Simulation summary

the Bethe-Salpeter equation (on r²SCAN's bands) gives Zr₂(PO₄)₂(SO₄) in Pc a BSE-calculated electron–hole binding energy of the lowest-lying spin-singlet exciton of 1.678 eV, a ΔE_ST of 47.4 meV, a lowest bright exciton oscillator strength for optimally polarised light of 0.4 per nm³, a total oscillator strength of the lowest bright exciton of 0.13 per nm³, a splitting between the lowest singlet and the first non-dark singlet of 97 meV and an energy separation from S_1 to the first bright excitonic state of 451 meV.